First-principles data

With HSE06 on r2SCAN geometries, we obtain for an O atom (bonded to 2 In, 1 Ga and 1 Zn; 3.99 Å from the defect) at an O vacancy holding one H (charge -1; as H on metal; the missing O was bonded to 2 In and 1 Zn; nearest metals In at 1.7 Å, In at 2.1 Å, Zn at 2.1 Å, In at 3.4 Å and In at 3.5 Å) in amorphous In-Ga-Zn-O (In:Ga:Zn = 4:2:3) (remark: such values missed their lab check; a learned potential made the glass; metals trap two of the electrons, and in HSE06 such forms are almost never as stable as charge +1; the sign means little, as η is near 1) a quadrupole coupling C_Q of ¹⁷O of 1.88 MHz.
With HSE06-D3(BJ) on r2SCAN+rVV10 geometries, we obtain for a 5-layer stack of WS2 in AbA CaC AbA BaB AbA stacking (sites lettered from the bottom, anions in capitals) (remark: not checked against measurements) an electrostatic potential step (vacuum above minus below) of -1.2 mV and an out-of-plane 2D polarization (positive upward) of -0.011 pC/m.
With r2SCAN+rVV10//rev-vdW-DF2, we obtain for SiI₄ on the silicon-terminated (021) surface of C49-phase TiSi₂ (lattice parameters a < c < b) (remark: the same calculation in rev-vdW-DF2 missed its lab check on binding energies; some starts fell apart, so it may be short-lived) a harmonic free energy of adsorption at 10 Pa (200 °C) of 0.72 eV, a harmonic free energy of adsorption at 10 Pa (300 °C) of 0.99 eV and a harmonic free energy of adsorption at 10 Pa (400 °C) of 1.24 eV.
With r2SCAN+rVV10, we obtain for Mo:ZrO₂, tetragonal P42/nmc, 6.25% cation-site substitution with 3.12% cation-site vacancies as charge compensation (stress-free, one quasi-random Zr29Mo2O64 cell) (remark: the tetragonal cell is distorted, and is tetragonal only on average) a mean Born effective charge of Mo of 6.18 e, a mean Born effective charge of Zr of 5.46 e and a mean Born effective charge of O of -2.67 e.
Calculations on gaseous IrH3 (name: iridium trihydride) with ωB97M-V//ωB97X-D3(BJ) yield a Ir 5d share of the orbital emptied by vertical ionization of 100 % and a root-mean-square radius of the orbital emptied by vertical ionization of 1.1 Å.
Calculations on the gas-phase dissociative ionization e⁻ + Hf(OiPr)4 → Hf(OiPr)3⁺ + OiPr + 2 e⁻ with B2GP-PLYP-D3(BJ)//ωB97X-D3(BJ) (remark: not checked against measurements) yield a thermochemical threshold energy at 0 K of 10.92 eV.
Calculations on polar orthorhombic (Pca21) ZrO₂ ((001) film at +3% biaxial strain) with r2SCAN+rVV10 yield a density of 5.782 g/cm³ and an effective polar phonon frequency of 275 cm-1.
With DFT-HSE06, we obtain for a Si vacancy near the interface of Si4O5N2 on Si(001) (0.6 Å into the Si from interface 2, at a site bonded to 2 O + 2 Si) (remark: one site in one model; the defect moves or rebonds away from this site) a net spin moment (charge state -2) of 0.00 μB and a shortest distance across the vacancy, O-Si (charge state -2) of 1.64 Å.
Calculations on [Co(C₄H₅NO₄)(H₂O)₃](aq) (octahedral, quartet, ligand bound by 1 amine N and 2 carboxyl O; ligand, in any protonation state: iminodiacetate) with B3LYP-D4/C-PCM with no outer waters yield a highest harmonic wavenumber of 3831 cm-1.
Calculations on the reaction O-H* + Ru(tmm)(CO)3 → O-Ru(CO)3(tmm·H)* (Ru(tmm)(CO)3 = tricarbonyl(trimethylenemethane)ruthenium) at a full inhibitor layer of CF3COOH (bound by CF3COOH + OH* → C2O2F3* + H2O; 3.4 per nm²), less one molecule per cell, on a-SiO₂ (4.1 OH/nm²) (1.45 nm² cell) with optB88-vdW//r2SCAN+rVV10 (remark: not checked against measurements; one patch of a glass that a learned potential made; the slab has a lower form) yield a reaction energy (from the separated reactants to the adsorbed products) of -0.51 eV.
With r2SCAN+rVV10, we obtain for clean c-TaN(100) substrate, distorted, after H₂S adsorption (coverage 0.65 per nm², intact) (remark: the thin slab distorts; the surface is metastable, as it has a lower form; at best metastable, as a reacted form is lower in r2SCAN+rVV10) a net Bader charge on the adsorbate of 0.01 e and a work function change on adsorption of -0.25 eV.
Calculations on the HF₂⁻-induced splitting of the Si–N bond of the water-solvated silicon nitride cluster Si(NHSiH₃)₂(NH₂)-NHSiH₃ (3 further explicit waters, etchant at 1 mol/L, associative path) with r2SCAN-D4/SMD//B3LYP-D4 (remark: this method missed its lab check; in ωB97M-V/SMD it lies below a neighboring minimum, so is no barrier from that side) yield a Gibbs energy of the third transition state relative to the separated reactants (H transfer, 25 °C) of 25.0 kJ/mol.
Calculations on ZrO₂ (polar orthorhombic, No. 29) doped with Mg and Mo on 3.12% and 3.12% of the cation sites respectively (stress-free, one quasi-random Zr30MgMoO64 cell) with DFT-PBEsol (remark: not checked against measurements) yield a lattice constant a of 5.252 Å, a lattice constant b of 5.042 Å and a lattice constant c of 5.066 Å.
With rev-vdW-DF2//r2SCAN+rVV10, we obtain for the reaction SiMe3(NMe2) → SiMe3* + NMe2* (dissociative adsorption) on pristine Cu₂O(111) surface (1.24 nm² cell) (remark: not checked against measurements; the reference surface relaxed to a lower form) an adsorption energy before reaction (negative if bound) of -1.41 eV, a reaction energy (from the separated reactants to the product) of -0.94 eV and a reaction energy (from the separated reactants to the product, at the best site found) of -1.18 eV.
With DFT-HSE06, we obtain for oxygen vacancy (V_O) close to the interface between amorphous Al₂O₃ and amorphous SiO₂ (4.7 Å into the amorphous SiO2 from interface 1, at a site bonded to 2 Si) (remark: one site in one model; shallow levels aren't counted) a stable charge with the Fermi level at the VBM of amorphous Al2O3 of 2 e and a stable charge with the Fermi level at the CBM of amorphous Al2O3 of 0.00 e.
With r2SCAN+rVV10, we obtain for a vacuum-separated Hf₀.₅Zr₀.₅O₂ (001) slab containing 6 cation planes and constructed from the tetragonal structure (space group P42/nmc) (indexed on a 3.6 × 3.6 × 5.2 Å cell, Hf and Zr in alternate planes, with 4 H2O taken up on each face per 26 Å² cell) (remark: not checked against measurements; the film left that phase as it relaxed, and what it became depends on the search) a mean bond length in cation layer 1 (counted from the surface, mean of both faces) of 2.135 Å, a mean bond length in cation layer 2 (counted from the surface, mean of both faces) of 2.139 Å and a mean bond length in cation layer 3 (counted from the surface, mean of both faces) of 2.139 Å.
With r2SCAN+rVV10, we obtain for one Ar atom in Si₃N₄ glass (at one cell's lowest site, centred 2.28 Å from the nearest atom of the undisturbed glass, closest contact Ar to N 2.54 Å) (remark: not checked against measurements; a learned potential made the glass) a solution energy (from the free gas, negative if bound) of 2.37 eV and a zero-point correction to the solution energy of 0.04 eV.
Calculations on S atom adsorbed on the surface of a freestanding 1T-SnS₂ monolayer with rev-vdW-DF2 (remark: one charge is never the lowest in HSE06 (negative U); such values missed their lab check) yield a transition level above valence band (+2/+1) of 0.25 eV, a transition level below conduction band (+2/+1) of 1.23 eV, a transition level relative to the vacuum level (+2/+1) of -6.69 eV, a transition level above valence band (+1/0) of 0.07 eV, a transition level below conduction band (+1/0) of 1.42 eV and a transition level relative to the vacuum level (+1/0) of -6.88 eV.
Calculations on the reaction SiH2SiH2* → 2 SiH2* on Co/Si-terminated CoSi(100) with harmonic transition-state theory on RPBE//rev-vdW-DF2 (remark: the saddle has no imaginary mode on a rigid slab) yield a log10 of the forward rate constant in s⁻¹ (200 °C) of 6.7, a log10 of the forward rate constant in s⁻¹ (300 °C) of 7.8, a log10 of the forward rate constant in s⁻¹ (400 °C) of 8.7 and a log10 of the backward rate constant in s⁻¹ (300 °C, per site at unit coverages) of 10.4.
Calculations on the reaction Ta(NMe2)5 → Ta(NMe2)4* + NMe2* (Ta(NMe2)5 = pentakis(dimethylamido)tantalum) at a full inhibitor layer of (dimethylamino)trimethylsilane (bound by SiMe3(NMe2) → SiC5H14N* + ½ H2; 2.0 per nm²), less one molecule per cell, on bare W(110) (1.48 nm² cell, gas at 10 Pa) with transition-state theory on optB88-vdW//r2SCAN+rVV10 (remark: not checked against measurements; a product has no bond to the surface, and might desorb; its electronic state is in doubt; the product can fall back, so it assumes a further step that takes 1 s; the top may be a constrained point on the way into the layer; with estimated vibrations) yield a log10 of the net rate per site in s⁻¹, ignoring competing reactions (150 °C) of -5.0, a log10 of the net rate per site in s⁻¹, ignoring competing reactions (250 °C) of -6.8 and a log10 of the net rate per site in s⁻¹, ignoring competing reactions (350 °C) of -8.6.
Calculations on the etch step (*Ge)2GeF2 + HF(g) → (*Ge)GeF3 + *GeH (HF breaking the Ge-Ge back bond; once the site has reacted with 1 HF) on Ge(100)-(2×1), with one H on each dimer atom (1.28 nm² cell) with transition-state theory on RPBE//r2SCAN+rVV10 (remark: r2SCAN+rVV10 missed its lab check on barriers) yield a log10 of the rate of crossing the barrier in s⁻¹ (from the gas at 1 Torr, per free site, 25 °C) of -23.7, a log10 of the rate of crossing the barrier in s⁻¹ (from the gas at 1 Torr, per free site, 250 °C) of -12.2 and a log10 of the rate of crossing the barrier in s⁻¹ (from the gas at 1 Torr, per free site, 600 °C) of -5.9.
With LAK on r2SCAN geometries, we obtain for a Ga atom (bonded to 4 O; 4.00 Å from the defect) at an O vacancy (charge 0; the missing O was bonded to 3 Ga; nearest metals Ga at 1.4 Å, Ga at 1.6 Å, Ga at 2.3 Å, Ga at 3.4 Å and Zn at 3.4 Å) in gallium zinc oxide (amorphous, 2 Ga per 1 Zn) (remark: such values missed their lab check; a learned potential made the glass) a quadrupole coupling C_Q of ⁷¹Ga of -9.4 MHz.
Calculations on interstitial O in non-crystalline In-Zn oxide of metal ratio In:Zn = 1:1 (at a site where it rests at charge 0 as a peroxide ion, with O bonded to In at 2.19 Å, In at 2.23 Å, In at 2.30 Å, and O bonded to Zn at 1.99 Å, In at 2.27 Å, Fermi level at the conduction band minimum, against ½O2) with DFT-HSE06 (remark: a learned potential made the glass; not checked against measurements, and a related check on crystals missed; one site in one model) yield a formation energy (charge 0) of 1.04 eV.
With DFT-HSE06, we obtain for In on Si's site in diamond cubic Si (Fd-3m) (charge 0, spin 1/2, about Cs symmetry, nucleus: Si with 4 Si at 2.33 to 2.36 Å, 2.33 Å from the atom with the most spin) (remark: the cell is far too small for this state; the isotropic part lacks core polarization) a principal ²⁹Si hyperfine value (smallest in size) of -0.29 MHz, a principal ²⁹Si hyperfine value (middle in size) of 6.60 MHz and a principal ²⁹Si hyperfine value (largest in size) of 7.30 MHz.
With r2SCAN-D4//ωB97X-D3(BJ), we obtain for the gas-phase dissociative electron attachment e⁻ + SbHBr2 → SbBr2 + H⁻ (remark: not checked against measurements) a thermochemical threshold energy at 0 K of 1.80 eV.
Calculations on RuO(cymene) adsorbed on Ru(0001) (cymene: p-cymene) with rev-vdW-DF2 yield a net Bader charge on the adsorbate of -0.38 e, a work function change on adsorption (one adsorbate per 1.59 nm²) of -1.09 eV and a highest harmonic wavenumber of the adsorbate of 3105 cm-1.
Calculations on MoOCl4 adsorbed on a full inhibitor layer of butanal (bound by butanal → C4H7O* + ½ H2; 5.6 per nm²) on pristine TiN(100) (1.78 nm² cell) with transition-state theory on rev-vdW-DF2//r2SCAN+rVV10 (remark: not checked against measurements; each molecule is taken to wait as the bound ion; the adsorbed precursor is ionized, so this holds only at about one per cell; with estimated vibrations) yield a Arrhenius activation energy of molecular desorption (400 °C) of 1.23 eV, a log10 of the rate constant of molecular desorption in s⁻¹ (250 °C) of 4.7, a log10 of the rate constant of molecular desorption in s⁻¹ (400 °C) of 7.4 and a log10 of the rate constant of molecular desorption in s⁻¹ (550 °C) of 9.0.
Calculations on CaTiO₃ (perovskite, 8 f.u. cell, 1 Sc in place of Ti, 1 F in place of O) (lowest arrangement found, stress-free, space group P1, pseudocubic axes a ≤ b ≤ c) with DFT (LDA) (remark: the same calculation in PBEsol on the r2SCAN+rVV10 structure missed its lab check) yield an optical permittivity along a of 5.87, an optical permittivity along b of 5.92 and an optical permittivity along c of 5.71.
Calculations on one Hf atom on free-standing graphene with a six-atom hole (one ring) whose 6 rim atoms each carry one H with RPBE on r2SCAN+rVV10 geometries (remark: the same calculation in r2SCAN+rVV10 missed its lab check; a lower state that displaces an atom of the sheet isn't counted) yield a binding energy (at its deepest site, against the free atom, positive if bound) of 1.54 eV and an energy relative to an adatom on the pristine sheet (at its deepest site) of -0.65 eV.
Calculations on the isolated neutral I–Re diatomic system (lowest electronic state found, head-on collision, by centre-of-mass energy) with scalar-relativistic Hartree-Fock (remark: not checked against measurements; lacks spin-orbit coupling, which matters here) yield a distance of closest approach (at 1 eV) of 2.175 Å, a distance of closest approach (at 3 eV) of 2.069 Å, a distance of closest approach (at 10 eV) of 1.849 Å, a distance of closest approach (at 30 eV) of 1.594 Å and a distance of closest approach (at 100 eV) of 1.292 Å.
With r2SCAN+rVV10, we obtain for O-deficient, Mg-doped monoclinic ZrO₂ (P21/c), 3.12% of cation sites holding Mg and 1.56% of O sites empty for charge neutrality (clamped to the polar phase's (111) plane at -1% biaxial strain, in its own lowest orientation, one quasi-random Zr31MgO63 cell) (remark: not checked against measurements; the monoclinic phase is strongly distorted) a mean static permittivity (at fixed strain) of 25.5, a static permittivity normal to the film (at fixed strain, with its long axis at about 55° to the film's normal, its twofold axis at about 55° to the film's normal and the normal within its acute angle) of 24.1, a mean optical permittivity of 4.83, a lowest principal static permittivity (at fixed strain) of 17.7, a middle principal static permittivity (at fixed strain) of 24.8 and a highest principal static permittivity (at fixed strain) of 34.0.
With ωB97M-V/SMD//B3LYP-D4, we obtain for the conversion of SiH₂(NH₂)(NHSiH₃) and H₃PO₄ to P(O)(OH)₂(OSiH₂NH₂) and SiH₃(NH₂) in an aqueous medium (undissociated molecules at 1 mol/L in pure water, no explicit solvent) (remark: checked against only a few measurements) a Gibbs energy of reaction at 25 °C of -42.9 kJ/mol and an electronic energy of reaction of -56.5 kJ/mol.